Simulation summary

crystal, space group, system, functional, computed electronic band gap [eV]
ZnMgC3, P2/c, 2 + 2 superlattice, DFT-PBEsol, 0.78
AlIrBe4, F-43m, -, DFT-HSE06, 1.20